According to r2SCAN+rVV10, a neutral O atom on As's site in clean (110) surface of GaAs (slab model with a 1.35 nm² lateral cell) (remark: this method missed its lab check; includes a rearrangement of the surface; the dopant has lost some of that site's bonds) has a segregation energy from the sixth atomic layer to the second atomic layer, negative if favourable of -0.54 eV.

According to HSE06-D3(BJ)//r2SCAN+rVV10, a neutral As atom on N's site in otherwise bare AlN(0001) with a 2x2 array of Al adatoms (simulation box cross-sectional area: 1.00 nm2) (remark: r2SCAN+rVV10 missed its lab check; includes a rearrangement of the surface) has a segregation energy from the sixth atomic layer to the second atomic layer (negative if favourable) of -2.69 eV and a segregation energy from the sixth atomic layer to the fourth atomic layer (negative if favourable) of -0.73 eV.